crystal, symmetry, case, functional, lattice mismatch strain with the TiN(111) substrate at the best simple match [%], minimum matching area on TiN(111) within 2% lattice mismatch [Å²]
Cr3Mo3N5, Cm, substrate: TiN(111), r2SCAN meta-GGA, 5.8, 93